Formula & Space group & Case & Theory & Remark & Single-atom (Einstein) wavenumber (stiffest axis, with all other atoms held) [cm-1] & Single-atom (Einstein) wavenumber (middle axis, with all other atoms held) [cm-1] & Single-atom (Einstein) wavenumber (softest axis, with all other atoms held) [cm-1] \\
\hline
β-trisilicon tetranitride & No. 176 & complex of a substitutional carbon impurity at the nitrogen site and a substitutional carbon impurity at the silicon site (C_N–C_Si), charge -1, Cs symmetry, atom: the other of the defect's two C, with 1 C and 2 Si as neighbours & DFT (r2SCAN) & further local modes may be missing & 1169 & 898 & 479 \\